Calculations on BaSrPd₄P₄ (C2/m) with DFT-PBE yield an average P-site bond length (5 nearest neighbors) of 2.490 Å.